Calculated properties

We ran DFT-PBEsol on tetragonal PbHg$_2$GeP$_4$ (space group I$\bar{4}$) and found that its Hill shear modulus is 30.02 GPa, its Young's modulus (Voigt–Reuss–Hill average) is 78.12 GPa, its C$_{11}$ is 91.49 GPa, its C$_{12}$ is 52.46 GPa, its C$_{13}$ is 52.94 GPa and its C$_{33}$ is 89.54 GPa.

We ran hybrid DFT (HSE06) on CaCuPtSi2 (space group I-4m2) (+1.2% biaxial strain in the (001) plane) and found that its V/N is 17 A^3/atom.

We ran hybrid DFT (HSE06) on Hf2NiSn3 (space group R-3m) and found that its computed electronic band gap is 0.0 eV.

When tetragonal ordered AgIn$_{0.5}$Ga$_{0.5}$Te$_2$ (space group I$\bar{4}$2m) is calculated with vdW-DF2 (remark: without LO-TO splitting), the highest optical phonon frequency at Γ is 174 cm^-1.